Calculated properties

1. chalcopyrite silver indium sulfide, W(In), 1 of 8 replaced: r2SCAN net spin magnetic moment per cell 1.071 μ_B, maximum local spin moment 0.745 μ_B
2. NaLiTe in P-62m: r2SCAN calculated largest energy gap near the Fermi level 2.929 eV, calculated E_LUMO − E_HOMO 2.929 eV
3. NaTlO2 in P6_3/mmc, Hg(Na), 1 of 8 replaced: HSE06 substitutional energy 3.0 eV
4. WPt2Ni2 in C2/m: r2SCAN volume 13 Å³ per atom
5. BaAu2SnSb in I-4m2, (100) surface, 9.4 Å film: LDA density of states within about 0.2 eV of the Fermi energy 0.526 states/eV per atom
6. PtPd3Au2(1 1 0) surface in P4/mmm, 11.9 Å thick: HSE06 density of states within about 0.2 eV of the Fermi energy 0.698 states/eV per atom
7. Mn5FeCo4(1 1 0) surface in P4/mmm, 5.9 Å thick: r2SCAN avg. NN distance rNN 2.441 Å, film thickness t from the outermost nuclear positions 4.223 Å, shortest interatomic distance 2.397 Å
8. Zr2S3(11-20) surface in R-3, 12.3 Å thick: PBEsol surface formation energy 0.9 J/m²
9. α-lithium oxide, Hf(Li), 1 of 32 replaced: MACE-MPA-0+D3(BJ) (machine-learned potential) (remark: doubtful) substitutional energy 2.0 eV
10. Fe3PtNi3 in I4mm, (100) surface, 3.8 Å film: PBEsol (remark: doubtful: the cell's symmetry or starting geometry may have kept it from a lower structure) surface formation energy 2.6 J/m²
11. Pt2Pd3Cu(1 0 1) surface in P4/mmm, 10.7 Å thick: r²SCAN+SOC density of states within about 0.2 eV of the Fermi energy 1.291 states/eV per atom
12. MgCd5Se6 in R3: PBEsol calculated largest energy gap near the Fermi level 0.842 eV, calculated E_LUMO − E_HOMO 0.842 eV
13. CoV(1 1 0) surface in Pm-3m, 12.1 Å thick: MEAM (force field) surface formation energy 2.3 J/m²
14. ScNbO4 in C2/c, (010) surface, 5.2 Å film: GAM (remark: doubtful: it includes the strain energy of another functional's geometry) surface formation energy 0.7 J/m²
15. Nb2AgF12, Br(F) (site 3 of 6) in a sheet, 1 of 24 replaced: HSE06 (remark: doubtful: it includes the strain energy of another functional's geometry) substitutional energy 0.8 eV
16. CdZn6S7 in C2: r2SCAN cell length a 12.19 Å, length of lattice vector b 5.461 Å, c-axis lattice parameter 8.632 Å
17. Mg2SiO4 in P-3m1, Sc substituting for Mg (site 1 of 2), 1 in 8: mBJ net spin magnetic moment per cell 1 μ_B, maximum local spin moment 0.842 μ_B
18. ScAuAgGa in F-43m: PBEsol calculated electronic band gap 0.0 eV
19. Ga3NPAs in P3m1, neutral P vacancy (site 1 of 2), 48-atom cell: MS-B86bl maximum local spin moment 0.114 μ_B
20. Sr3Pd6Sn3AsP2 in Fmm2: PET-MAD-S 1.6 (machine-learned potential) heat of formation -0.8 eV/atom
21. HfSeH2 in R-3m, neutral Hf vacancy, 32-atom cell, from the pure elements: r²SCAN+D3(BJ) defect formation energy 6.5 eV
22. SrCu2O3 in Cmmm, Hf(Sr), 1 of 6 replaced: r2SCAN density of states within about 0.4 eV of the Fermi energy 0.323 states/eV per atom
23. Mg2Si (magnesium silicide) in Fm-3m, (3 1 1) face, 11.4 Å thick: r2SCAN electron affinity (EA) 3.5 eV
24. Ti2N (dititanium nitride) in P-31m, (10-10) face, 11.8 Å thick: HSE06 workfunction 3.1 eV
25. Ta2Nb7(0 1 0) surface in C2/m, 9.3 Å thick: PBEsol workfunction 4.7 eV
26. enargite-type Cu3SbS4, Cr(Cu) (site 1 of 2), 1 of 12 replaced: MACE-MPA-0 (machine-learned potential) substitutional energy -0.5 eV
27. Ni5Co5Cu in Cm: PBEsol density of states within about 0.4 eV of the Fermi energy 1.106 states/eV per atom, spin polarization near the Fermi level -63.86 %, maximum local spin moment 1.704 μ_B, energy relative to the composition-weighted average of Ni5Cu6 and Ni5Co6 in their C2/m forms 21.54 meV atom⁻¹
28. NiAuTe4 in P2/m, neutral H(i), 24-site supercell: BEEF-vdW density of states within about 0.4 eV of the Fermi energy 0.497 states/eV per atom
29. Ag4CuIn in P3m1, (11-20) surface, 4.4 Å film: HSE12 calculated electronic band gap 0.0 eV
30. Ti3SiC(0 0 1) surface in Pnma, 5.9 Å thick: N12 calculated electronic band gap 0.0 eV
31. cubic rubidium lead bromide in Pm-3m: HSE06 electron effective mass 0.22 m_e
32. Ga3Al4As7 in Imm2, Se substituting for As (site 2 of 4), 1 in 14: HSE06 calculated largest energy gap near the Fermi level 1.757 eV, calculated E_LUMO − E_HOMO 0.000 eV